First-principles data

ZnCdO2 (space group P3m1) by PET-OMat-S (machine-learned potential) → E − E(Cm, form 1) 14.40 meV per atom
AlGaInSb3 (space group Cm), initial structure: Cm (No. 8), variant 2 by RPBE (remark: doubtful: it includes the strain energy of another functional's geometry) → E − E(Cm, form 1) -4.75 meV per atom